Computed values

| Crystal | Case | Functional | Result |
|---|---|---|---|
| gas-phase proton-transfer reaction CuI + HCOOH → Cu(HCOO) + HI | - | ωB97X-D3(BJ) | length of the reacting Cu–I bond in the first reactant 2.37 Å; Mayer bond order of the reacting Cu-I bond in the first reactant 1.04; Hirshfeld partial charge on the Cu atom of the first reactant 0.36 e; R_H–O (reacting bond in reactant 2) 0.97 Å; Mayer bond order of the second reactant's reacting hydrogen–oxygen bond 0.95 |
| transition state of the gas-phase abstraction CuI + H → Cu + HI | reaction path with 2S+1 = 2 | ωB97X-D3(BJ) | d(Cu–I) of the breaking bond 3.24 Å; Mayer bond order of the scissile copper–iodine bond 0.23; interatomic distance R(H-I) of the incipient bond 1.70 Å; Mayer bond order between the bond-forming H and I atoms 0.74 |
| intermediate in the gas-phase ligand-exchange reaction CuI + Al(CH$_3$)$_3$ → Cu(CH$_3$) + Al(CH$_3$)$_2$I | singlet, both breaking and forming bonds present | ωB97X-D3(BJ) | Cu-I bond length (bond that breaks during the reaction) 2.44 Å; MBO(Cu–I) for the bond broken during the reaction 0.78; Al-C bond length (bond that breaks during the reaction) 2.24 Å; MBO(Al–C) for the bond broken during the reaction 0.49; copper–carbon distance for the bond that the reaction forms 2.01 Å; Mayer bond index of the Cu-C bond that the reaction creates 0.67 |
| the gas-phase ligand exchange CuI + Zn(C2H5)2 → Cu(C2H5) + Zn(C2H5)I | - | ωB97X-D3(BJ) | length of the reacting Cu–I bond in the first reactant 2.37 Å; Mayer bond order of the reacting Cu-I bond in the first reactant 1.04; Hirshfeld partial charge on the Cu atom of the first reactant 0.36 e; R_Zn–C (reacting bond in reactant 2) 1.96 Å; Mayer bond order of the second reactant's reacting zinc–carbon bond 0.97; Hirshfeld charge of the zinc atom in the second reactant 0.48 e |